Computed values

Calculations on orthorhombic Sc$_{2}$BiTe (space group Pbcm) (gap: HSE06) with Meep, on r2SCAN+rVV10 yield a two-pitch best-focus delta of the mask of 8.3 nm and a dense L/S contrast of the mask of 93.8 %.
With an index that was given by hand, we obtain for Y6As5 (space group C2/m) (gap: HSE06) (remark: with an index that was given by hand) a two-pitch best-focus delta of the mask of 7.1 nm, a layer thickness d (OD = 3, λ = 193 nm) of 58 nm, a dense L/S contrast of the mask of 95.3 %, a film RI at 193 nm of 1.62 and a film k at 193 nm of 1.85.
Calculations on tetragonal CuCr$_{2}$O$_{4}$ (space group I4$_{1}$/amd) (gap: HSE06) with Meep, on r2SCAN+U with the gap of HSE06 yield a two-pitch best-focus delta of the mask of 15.7 nm and a dense L/S contrast of the mask of 99.5 %.
Calculations on monoclinic Zr$_{4}$Zn$_{2}$O (space group C2/m) (gap: HSE06) with Meep, on PBEsol yield a two-pitch best-focus delta of the mask of 7.3 nm and a dense L/S contrast of the mask of 95.8 %.
With an index that was given by hand, we obtain for orthorhombic Hf$_{2}$ZrPb (space group Cmcm) (gap: HSE06) (remark: with an index that was given by hand) a two-pitch best-focus delta of the mask of 11.4 nm, a layer thickness d (OD = 3, λ = 193 nm) of 53 nm, a dense L/S contrast of the mask of 92.6 %, a film RI at 193 nm of 1.20 and a film k at 193 nm of 2.10.
With Meep, on r2SCAN with the gap of HSE06, we obtain for Ruddlesden-Popper Sr$_{2}$TiO$_{4}$ (gap: HSE06) a two-pitch best-focus delta of the mask of 14.4 nm and a dense L/S contrast of the mask of 100 %.
Calculations on monoclinic In$_{3}$Se$_{2}$S$_{2}$ (space group C2/m) (gap: HSE06) with Meep, on PBEsol yield a two-pitch best-focus delta of the mask of 8.8 nm and a dense L/S contrast of the mask of 93.9 %.
Calculations on Ti3V2Ge3 (space group P63/mcm) (gap: HSE06) with Meep, on PBEsol yield a two-pitch best-focus delta of the mask of 5.8 nm and a dense L/S contrast of the mask of 95.1 %.